Computed values

With r2SCAN+D3(BJ)-ATM+SOC, we obtain for In5P4Sb in Imm2 (-3.6% biaxial strain in the (100) plane, other dimensions held) an E$_{strain}$ of 36.18 meV/atom and an avg. in-plane stress (+ = tension) of -6.385 GPa.
Calculations on Cu$_{2}$In in I4/mmm, no. 139 with optB88-vdW yield a V/N of 15 A^3/atom.